α-cristobalite SiO2(101) with 4.9 single silanols per nm², loss peak (mostly the O-H stretch of OH bonded to Hf; the higher in wavenumber of 2 such) in the infrared difference spectrum (after less before, reacting groups only, field normal to the surface, 20 cm-1 line width) of the step Hf-O-H* + ZnEt2 → Hf-O-ZnEt* + C2H6 (earlier: HfCl4 binds at O-H and loses Cl as HCl, then H2O replaces the grafted group's Cl with OH, releasing HCl (three times)), 1.6 nm² cell / r2SCAN+rVV10 (remark: such values missed their lab check in r2SCAN+rVV10; the product may have lower forms) / harmonic vibrational frequency: 3928 cm⁻¹